compound	symmetry	theory	volume per atom [A^3/atom]
MgHg2ZnTe4	#25	r2SCAN	33.2